Crystal & System & Theory & Remark & Result \\
\hline
the gas-phase ligand exchange GaHF2 + AlH3 → GaH2F + AlH2F & - & ωB97M-V//ωB97X-D3(BJ) & not checked against measurements & reaction enthalpy ΔHr (298 K) -101.2 kJ/mol; ΔG_rxn (100 °C, 1 bar) -104.6 kJ/mol; ΔG_rxn (200 °C, 1 bar) -105.5 kJ/mol; ΔG_rxn (300 °C, 1 bar) -106.3 kJ/mol; ΔG_rxn (400 °C, 1 bar) -107.1 kJ/mol \\
gas-phase reaction RhCl3 + H2 → RhHCl2 + HCl & - & CCSD(T)//PBE0-D3(BJ) & not checked against measurements; a ground state's spin is unsure; a large T1 diagnostic; the program warned about an electronic state & ΔrH(298 K) -32.1 kJ/mol \\
the gas-phase protolysis Ta(CH3O)2Br3 + CH3OH → Ta(CH3O)3Br2 + HBr & - & r2SCAN-D4//ωB97X-D3(BJ) & the same calculation in ωB97M-V missed its lab check on transition metals' reaction enthalpies & reaction enthalpy ΔHr (298 K) -10.8 kJ/mol \\
exchange reaction B(CH2CH3)2(CH3)(g) + Zn(C2H5)2(g) → B(CH2CH3)3(g) + Zn(C2H5)(CH3)(g) & - & PBE0-D3(BJ)//ωB97X-D3(BJ) & not checked against measurements & reaction enthalpy ΔHr (298 K) -11.0 kJ/mol \\
gas-phase ligand exchange GaF3 + Si(CH3)3(N(CH3)2) → Ga(N(CH3)2)F2 + SiF(CH3)3 & - & CCSD(T)//ωB97X-D3(BJ) & not checked against measurements & reaction enthalpy ΔHr (298 K) -80.2 kJ/mol \\
gas-phase abstraction Ni(Me-amd)2 + CH3 → Ni(CH3NC(CH3)NCH2)(Me-amd) + CH4 & Me-amd: N,N'-dimethylacetamidinate & PW6B95-D3(BJ)//ωB97X-D3(BJ) & the same calculation in ωB97M-V missed its lab check on transition metals' reaction enthalpies; spin-contaminated & reaction enthalpy ΔHr (298 K) -102.2 kJ/mol \\
gas-phase abstraction pathway from SiH2I2 + NH2 to SiHI2 + NH3 & - & r2SCAN-D4//ωB97X-D3(BJ) & - & reaction enthalpy ΔHr (298 K) -85.6 kJ/mol \\
the gas-phase oxidative addition WCp2 + N2H4 → W(NH2)2Cp2 & - & r2SCAN-D4//ωB97X-D3(BJ) & the same calculation in ωB97M-V missed its lab check on transition metals' reaction enthalpies; strong spin-orbit coupling is left out & reaction enthalpy ΔHr (298 K) -257.9 kJ/mol \\
gas-phase proton-transfer reaction RuH3F2 + H2 → RuH4F + HF & - & PBE0-D3(BJ)//ωB97X-D3(BJ) & the same calculation in ωB97M-V missed its lab check on transition metals' reaction enthalpies & reaction enthalpy ΔHr (298 K) -22.2 kJ/mol \\
exchange reaction RuOF4(g) + SiH2Cl2(g) → RuH(O)F3(g) + SiHCl2F(g) & - & ωB97M-V//ωB97X-D3(BJ) & not checked against measurements; a species has a lower, rearranged form & reaction enthalpy ΔHr (298 K) -186.5 kJ/mol; ΔG_rxn (100 °C, 1 bar) -194.0 kJ/mol; ΔG_rxn (200 °C, 1 bar) -196.1 kJ/mol; ΔG_rxn (300 °C, 1 bar) -198.1 kJ/mol; ΔG_rxn (400 °C, 1 bar) -200.1 kJ/mol \\
gas-phase abstraction MoH2(EtCp)2 + OH → MoH2(cyclo[C(CH2CH2)CHCHCHCH])(EtCp) + H2O & - & PW6B95-D3(BJ)//ωB97X-D3(BJ) & the same calculation in ωB97M-V missed its lab check on transition metals' reaction enthalpies & reaction enthalpy ΔHr (298 K) -65.5 kJ/mol \\
the gas-phase abstraction Zn(C2H5)2 + O → Zn(C2H4)(C2H5) + OH & - & PBE0-D3(BJ)//ωB97X-D3(BJ) & - & reaction enthalpy ΔHr (298 K) -47.9 kJ/mol \\